Calculations on Ba2TaSnO6 (Fm-3m) with DFT-LDA yield a near-Fermi-level density of states (DOS, window half-width ≈ 0.2 eV) of 0.198 states/eV per atom. With r2SCAN meta-GGA, we obtain for HfTi2C2 (R-3m) a near-Fermi-level density of states (DOS, window half-width ≈ 0.2 eV) of 0.571 states/eV per atom, a direction-averaged ωp of 3.292 eV, an unscreened plasma energy in the basal plane of 3.508 eV, an unscreened plasma frequency along c of 2.809 eV, a (ρλ)_avg over directions of 16.52 10⁻¹⁶ Ω m² and a resistivity–mean free path product in the basal plane of 14.77 10⁻¹⁶ Ω m². With HSEsol, we obtain for InScCu2O2Te2 (P4mm) (under 15 GPa) a near-Fermi-level density of states (DOS, window half-width ≈ 0.2 eV) of 0.166 states/eV per atom. With SCAN, we obtain for Hf3CO2 (Immm) a near-Fermi-level density of states (DOS, window half-width ≈ 0.2 eV) of 0.278 states/eV per atom. With DFT-LDA, we obtain for Sr3ZnAl3Si2 (P-62m) (remark: doubtful) a near-Fermi-level density of states (DOS, window half-width ≈ 0.2 eV) of 0.418 states/eV per atom. Calculations on Ti2Ru3Al (P4/mmm) with AM05 yield a near-Fermi-level density of states (DOS, window half-width ≈ 0.2 eV) of 0.440 states/eV per atom. With DFT-LDA, we obtain for MgNbZnNi (F-43m) a near-Fermi-level density of states (DOS, window half-width ≈ 0.2 eV) of 0.637 states/eV per atom and a mean Fermi velocity ⟨vF⟩ of 3.180 10⁵ m/s. Calculations on Zr2P2O (C2/m) (biaxially strained by -2% in the (100) plane) with r2SCAN+SOC yield a near-Fermi-level density of states (DOS, window half-width ≈ 0.2 eV) of 0.149 states/eV per atom, an E_strain of 11.05 meV/atom and a mean in-plane stress (negative in compression) of -4.859 GPa. Calculations on CaGaIn5 (P4/mmm) with MS1 yield a near-Fermi-level density of states (DOS, window half-width ≈ 0.2 eV) of 0.385 states/eV per atom. With HSE06 hybrid DFT, we obtain for Li2AgAl (F-43m) a near-Fermi-level density of states (DOS, window half-width ≈ 0.2 eV) of 0.283 states/eV per atom and a mean Fermi velocity ⟨vF⟩ of 11.44 10⁵ m/s. With r2SCAN+rVV10, we obtain for RuCo5 (Cmmm) a near-Fermi-level density of states (DOS, window half-width ≈ 0.2 eV) of 0.691 states/eV per atom, a near-EF spin polarization of -51.38 % and a maximum site-projected spin moment of 1.999 μB. With r2SCAN meta-GGA, we obtain for HfPtPd2 (P4/mmm) a near-Fermi-level density of states (DOS, window half-width ≈ 0.2 eV) of 0.186 states/eV per atom and a mean Fermi velocity ⟨vF⟩ of 3.521 10⁵ m/s.